When [SeO₄]²⁻ in aqueous solution (tetrahedrally coordinated, S = 0 state) is calculated with B3LYP-D4/C-PCM with no outer waters, the highest ν_harm is 809 cm⁻¹.
We ran r2SCAN+rVV10 on the band of the antisymmetric N-H stretch of weakly hydrogen-bonded NH2 bonded to Si (one mode per cell) at the reacting site after the step N-H* + SiH3(NiPr2) → N-SiH3* + HNiPr2 on β-Si3N4(0001) with 6.0 NH2 and 6.0 NH per nm² (1.5 nm² cell) (remark: the product may have lower forms) and found that its mean length of the bonds involved in the stretch is 1.011 Å, its Cartesian spring constant between the bonded atoms along the internuclear axis is 41.9 eV/Å² and its H···N H-bond distance is 2.26 Å.
When H atom loss from gaseous NiPr₂ to form (CH₃)₂CHNC(CH₃)₂ (parent molecule: diisopropylaminyl radical) is calculated with ωB97M-V//ωB97X-D3(BJ) (remark: not checked against measurements), the 0 K bond dissociation energy is 1.20 eV.
When the gas-phase dissociative electron attachment e⁻ + YBr2(NH2) → YBr2⁻ + NH2 is calculated with r2SCAN-D4//ωB97X-D3(BJ) (remark: not checked against measurements), the thermochemical threshold at 0 K is 2.93 eV.
When cleavage fracture along a (111) sheet of He_i defects in Cu (Fm3̄m, No. 225) (4.52 He atoms/nm² (1 per 4 primitive surface cells), charge-neutral supercell, cleaved between atomic layers 2.06 Å apart) is calculated with RPBE on rescaled r2SCAN geometries (remark: not checked against measurements; the guests' form in the crystal is probably only metastable), the E_seg per He atom (bulk → relaxed cleavage surface, negative values weaken cohesion) is -3.96 eV, the change in relaxed work of separation ΔW_sep/W_sep,0 relative to the pure crystal is -122.0 % and the ideal work of separation to form two relaxed surfaces is -0.490 J m⁻².
We ran HSE06-D3//r2SCAN+rVV10 on SiH(NMe2)3 adsorbed on α-quartz SiO2(0001) with 9.7 geminal silanols per nm² (adsorbed without dissociation, 0.70/nm²) (remark: the same calculation in r2SCAN+rVV10 missed its lab check) and found that its E_ads (negative for stable adsorption) is -0.74 eV.
We ran DD-PBE0 on r2SCAN+rVV10 geometries on a (111) superlattice composed of the perovskites SrTiO₃ and SrZrO₃ (1 cation layers alternating with 1, no applied stress, P21/c space group) (remark: not checked against measurements) and found that its calculated Eg is 4.5 eV.
We ran r2SCAN+rVV10 on EtNH2 adsorbed on fluorinated monoclinic HfO2(-111), with 18.3 F per nm² (adsorbed without dissociation, 0.76/nm²) (remark: the surface is metastable, as it has a lower form; a bond of the surface opens) and found that its net atoms-in-molecules (Bader) charge on the adsorbate is 0.16 e and its adsorption-induced vacuum level shift is -0.70 eV.
When the aqueous cleavage of the Ge-Ge bond of GeH2(OH)-GeH3 (a cluster model of germanium) by HF (3 further explicit waters, etchant at 1 mol/L, associative path) is calculated with ωB97M-V/C-PCM//B3LYP-D4 (remark: this method missed its lab check; ωB97M-V's barriers for Ge and SiGe are far above those from measured etch rates), the ΔG‡ at 25 °C (maximum rise in G from the reactants or any prior minimum) is 162.3 kJ/mol and the log10 k (Eyring, per bond, k in s⁻¹, 25 °C, 1 M etchant) is -15.6.
When Ru(C₂H₅)(CO)* → Ru(C₂H₅)* + CO* on Ru(0001) is calculated with RPBE//rev-vdW-DF2 (remark: this method puts whole depositions too far uphill), the ΔrE for separately adsorbed species is -0.30 eV.
We ran r2SCAN+rVV10 on a Cl atom (bonded to Al and Ni of the surface) of reacted PCl3 (split into P (on Al and Ni) and 3 × Cl (on Al and Ni)) on bare NiAl(110) (coverage 1.08 per nm²) (remark: other products may be lower) and found that its Cl–Al bond length to the surface is 2.28 Å, its Cl–Ni bond length to the surface is 2.42 Å and its vertical position with respect to the top non-H surface atom prior to adsorption is 1.9 Å.
When CH₃CHNCH₃/RhAl(110) with mixed Al/Rh termination is calculated with rev-vdW-DF2 (remark: this method missed its lab check on binding energies), the G_ads (harmonic), 10 Pa, 200 °C is 0.26 eV, the G_ads (harmonic), 10 Pa, 300 °C is 0.54 eV and the G_ads (harmonic), 10 Pa, 400 °C is 0.83 eV.
When the third transition state in the aqueous cleavage of the Si-Si bond of Si(GeH3)2(OH)-SiH3 (a cluster model of SiGe) by HF2⁻ (3 further explicit waters, etchant at 1 mol/L, associative path; at this point: H transfer) is calculated with ωB97M-V/SMD//B3LYP-D4 (remark: the vibrations don't confirm a saddle), the IAO charge on the central Si atom is 1.17 e and the leaving-silicon IAO charge is -0.20 e.
We ran r2SCAN+rVV10 on the etch step (*Ge)2SiF2 + F(g) → (*Ge)SiF3 + *Ge• (F• breaking the Si-Ge back bond, from the Si side; once the site has reacted with 1 F2; Ge in place of three of the site's Si neighbours) on Si(100)-(2×1), with one F on each dimer atom (1.18 nm² cell) (remark: its electronic state is in doubt; the saddle covers only a later part of the step) and found that its zero-point energy correction to the activation barrier, measured from the initial state of the path is 0.00 eV and its ΔZPE‡ (separated reactants → TS) is 0.04 eV.
When Sn-alloyed polar Pca2₁ ZrO₂ with Sn on 12.5% of cation sites (0 GPa, one Zr₂₈Sn₄O₆₄ quasirandom supercell, spatially uniform +P to −P switching, tetragonal pathway) is calculated with r2SCAN+rVV10 (remark: not checked against measurements), the activation barrier for ferroelectric switching is 39.8 meV per formula unit, the relative energy of the reversed state (initial state = 0, dopants not redistributed) is 0.5 meV per formula unit and the spontaneous polarization Ps (half the switched charge along c) is 49.2 μC cm⁻².
We ran PBE0-D3(BJ)//ωB97X-D3(BJ) on O atom loss from gaseous PdOBr to form PdBr (remark: not checked against measurements) and found that its 0 K bond dissociation energy is 2.50 eV.
We ran rev-vdW-DF2 on adsorbed cyclic CCHCHCHCH on the Si-terminated RhSi(011) surface (MnP structure type, lattice parameters b < a < c) and found that its shortest C–Si bond length between adsorbate and surface is 1.90 Å, its shortest C–Rh bond length between adsorbate and surface is 2.30 Å, its length of the longest C-C bond within the adsorbed species is 1.53 Å and its maximum C-H bond length within the adsorbate is 1.10 Å.
We ran TASK on near-interface nitrogen vacancy in a-Al₂O₃/a-Si₃N₄ (distance to interface 2 = 0.2 Å, in a-Si₃N₄, nearest neighbors 2 × Al, 2 × Si) (remark: one site in one model; shallow levels aren't counted; the defect moves or rebonds away from this site; includes a wider rearrangement of the stack) and found that its preferred charge state for a Fermi level at the valence band top of amorphous Si₃N₄ is 3 e and its thermodynamically stable charge state for EF at the a-Si₃N₄ CBM is -1 e.
We ran LC-ωPBE-D3(BJ)/SMD//B3LYP-D4 on the aqueous oxidation of the Si-Sb bond of SiH2(OH)-SbH2 (a cluster model of antimony-doped silicon) by HO2⁻ (microsolvated by 3 additional H2O, c(etchant) = 1 mol/L, oxidation in multiple steps) (remark: this method missed its lab check; the change with temperature is unreliable) and found that its log10 k (Eyring, per bond, k in s⁻¹, 80 °C, 1 M etchant) is 5.5.
When the reaction MoCl5(g) + 13/8 Si2H6(g) → MoSi2(s) + 5/4 SiCl4(g) + 39/8 H2(g) is calculated with rev-vdW-DF2 (remark: this method missed its lab check, putting depositions too far uphill), the ΔE_elec of reaction is -5.27 eV, the thermodynamic driving force as ΔG of reaction at 200 °C, each gas at 1 bar is -6.85 eV, the thermodynamic driving force as ΔG of reaction at 300 °C, each gas at 1 bar is -7.14 eV and the thermodynamic driving force as ΔG of reaction at 400 °C, each gas at 1 bar is -7.44 eV.
When the gas-phase reaction MoOF4 + C6H5OH → Mo(OC6H5)(OH)F4 (second reactant: a molecular model of a phenolic hydroxyl; surface modeled: an oxidised carbon mask, or a resist) is calculated with transition-state theory with Eckart tunneling on PBE0-D3(BJ)//ωB97X-D3(BJ) (ωB97X-V for some structures) (remark: not checked against measurements), the log10 rate constant (cm3 molecule-1 s-1, 100 °C, high-P limit) is -26.7, the log10 rate constant (cm3 molecule-1 s-1, 200 °C, high-P limit) is -24.4, the log10 rate constant (cm3 molecule-1 s-1, 300 °C, high-P limit) is -22.8 and the log10 rate constant (cm3 molecule-1 s-1, 400 °C, high-P limit) is -21.6.
When O substituting for N at an a-type threading edge dislocation (TED) in GaN (P6₃mc, No. 186) (Burgers vector 1/3⟨11-20⟩, line along [0001], glide plane (1-100), core structure: 5/7 ring, one defect per 10.4 Å of line) is calculated with DFT-r2SCAN (remark: this method missed its lab check in Si), the E_bind to the dislocation, positive when bound, EF at 51% of Eg from the valence band maximum, q_core = 0 and q_bulk = +1 is 1.29 eV and the binding energy to the dislocation in charge state +1 (positive = attractive) is 1.02 eV.
When the Mo(110) surface reaction step MoF₅(s) + Si(CH₃)₃(s) → MoF₄(s) + SiF(CH₃)₃(s), with (s) denoting an adsorbed surface species is calculated with RPBE//rev-vdW-DF2 (remark: this method puts whole depositions too far uphill), the ΔrE for separately adsorbed species is -0.50 eV.
When HI adsorbed on Mo/N-terminated β-Mo2N(001) is calculated with rev-vdW-DF2, the shortest I–Mo bond length between adsorbate and surface is 2.92 Å and the I–H bond length in the adsorbate is 1.77 Å.
We ran HISS on near-interface oxygen vacancy in a-Al₂O₃/a-InGa₃Zn₂O₈ (4.9 Å deep in a-InGa₃Zn₂O₈, measured from interface 1) (remark: one site in one model; shallow levels aren't counted; a lower structure may be missing) and found that its preferred charge state for a Fermi level at the valence band top of amorphous InGa₃Zn₂O₈ is 2 e and its thermodynamically stable charge state for EF at the a-InGa₃Zn₂O₈ CBM is 0.00 e.
When Er on C's site in 4H-SiC (4H polytype, quasi-cubic (k) C site, charge +2, 1 unpaired electron, Er relaxed off the site, no free-carrier scattering, 1e20 defects/cm³, averaged over directions) is calculated with r2SCAN + T-matrix and Boltzmann transport (remark: this method missed its lab check on dopants that give free carriers; the defect's scattering is probably a little low; leaves out scattering by the defect's spin or reorientation), the phonon heat conductivity at a temperature of 200 K is 118 W/m-K, the phonon heat conductivity at a temperature of 400 K is 71.5 W/m-K and the phonon heat conductivity at a temperature of 600 K is 55.9 W/m-K.
When [MnO₃(OH)]⁻ in aqueous solution (tetrahedral, doublet) is calculated with ωB97M-V/SMD//B3LYP-D4 with no outer waters, the HOMO energy is -9.672 eV, the lowest unoccupied molecular orbital (LUMO) energy (state may be diffuse) is -1.579 eV, the ΔE_solv (continuum model) is -260.6 kJ/mol and the μ (center-of-mass origin) is 2.39 D.
We ran B3LYP-D4/C-PCM on TS2 of the aqueous Si(OH)₃-OSi(OH)₃ + HF + H₃O⁺ reaction (Si–O cleavage, cluster model of SiO₂) (3 further explicit waters, etchant at 1 mol/L, its parts already together, associative path; at this point: 2 H transfers) and found that its distance between the central Si and the leaving O is 1.673 Å and its abs(ν_imag) is 542 cm⁻¹.
We ran B2GP-PLYP-D3(BJ)//ωB97X-D3(BJ) on gaseous OsOF2⁺ (doublet, cation of: difluorooxoosmium) and found that its electronic energy difference E(quartet) − E(doublet) is 0.49 eV.
We ran TASK on r2SCAN+rVV10 geometries on 2H-MoSe₂ (P63/mmc) substitutionally doped with arsenic to 6.7×10²⁰ cm⁻³ (2.08% of the selenium sites) (bulk layered compound, periodic impurities in the neutral charge state, lattice vectors from r2SCAN+rVV10 before doping, SOC off) (remark: not checked against measurements) and found that its Fermi level depth below the valence band maximum (undoped host, rigid-band approximation, same hole concentration) is 0.305 eV and its density of states at the Fermi energy for a rigid-band model of the pristine host with equal hole density is 3.7e+21 per eV per cm³.
When one Na atom on free-standing monolayer h-BN with a four-atom hole (one N and its three neighbours) whose 6 rim atoms each carry one H (where it lands) is calculated with r2SCAN+rVV10, the net atomic charge of Na from Bader analysis is 0.17 e, the Hirshfeld spin population of Na, N↑ − N↓ is 0.74 μ_B, the total spin magnetic moment is 1 μ_B, the shortest Na–N distance d_min is 3.25 Å and the shortest Na–B distance d_min is 3.32 Å.
When an In atom (bonded to 5 O and 1 H; to 5 O without the defect; 2.29 Å from the defect) at an O vacancy holding one H (charge +1; as H on metal; the missing O was bonded to 4 In; nearest metals In at 2.0 Å, In at 2.3 Å, In at 2.4 Å, In at 2.4 Å and In at 3.4 Å) in amorphous In-Ga-Zn oxide (In:Ga:Zn = 3:1:2) is calculated with LAK on r2SCAN geometries (remark: such values missed their lab check, which had only other elements; a learned potential made the glass; the structure isn't a minimum in HSE06; includes a lasting rearrangement of the glass), the ¹¹⁵In C_Q is -168 MHz.